Calculated properties

r2SCAN+rVV10 gives a vertical WTeSe/Bi2Se3 heterostructure of monolayers (remark: unreliable, as it has next to no gap) a binding energy per unit area of 15.50 meV Å⁻², a van der Waals gap of 3.411 Å and an interfacial dipole shift of -0.089 eV.
r2SCAN+rVV10 with dielectric-dependent hybrid r2SCAN band edges gives I-42d AgInSe2(103) on I-42d CuInTe2(103) (remark: not checked against measurements) a VBO (AgInSe2 relative to CuInTe2) of -0.80 eV and a CBO (AgInSe2 relative to CuInTe2) of -0.53 eV.
r2SCAN+rVV10 gives I4/mmm TaNi2(001)/Pc Ag2ZnSiS4(010) a minimum interfacial distance of 2.20 Å and an interface dipole (ID) of 0.20 eV.
r2SCAN+rVV10 predicts that Pm-3m LaMg(100) on Fm-3m CaTe(100) (remark: this method failed a lab check: work of separation) has a W_sep of 0.81 J m⁻².
r2SCAN gives the Ni3In/a-HfO2 interface (remark: a learned potential made the glass) a Φm of the separated electrode of 4.207 eV and an unrelaxed work of separation of 1.079 J m⁻².
HSE06 with r2SCAN's spin-orbit shift predicts that a vertical MoS2/MgAl2S4 heterostructure of monolayers has a calculated band gap of MgAl2S4 of 3.018 eV and a calculated band gap of MoS2 of 2.074 eV.
r2SCAN+rVV10 gives P41212 SiO2(001)/Pca21 ZrO2(100) a W_sep of 3.12 J m⁻², a minimum interfacial distance of 1.64 Å and an interface dipole (ID) of 1.41 eV.
r2SCAN with HSE06 band edges predicts that the Ni2Si/BAs(001) metal-semiconductor junction (remark: this method failed a lab check: a barrier's change between two contacts on one III–V crystal; this method failed a lab check: a barrier's change between two nitrides or other such compounds on Si or Ge) has an Ec − EF at the interface of 1.31 eV and an EF − Ev at the interface of 0.46 eV.
r2SCAN+rVV10 with HSE06 band edges predicts that Pnma LaInO3(110) on P63/mmc WSe2(0001) has a VBO (LaInO3 relative to WSe2) of -1.70 eV and a CBO (LaInO3 relative to WSe2) of 1.23 eV.
dielectric-dependent PBE0 predicts that amorphous Al0.8Ta0.2O1.7 on monolayer WS2 (remark: a learned potential made the glass; this method failed its lab check) has a calculated Eg of the dielectric of 7.095 eV.
r2SCAN+rVV10 predicts that 4H SiC(10-10) on P42/mnm TiO2(110) has a W_sep of 1.54 J m⁻², a minimum interfacial distance of 1.47 Å and an interface dipole (ID) of 0.17 eV.
r2SCAN+rVV10 gives Pm-3m YMg(111) on C2/c Nb2O5(100) a minimum interfacial distance of 2.01 Å and an interface dipole (ID) of -2.12 eV.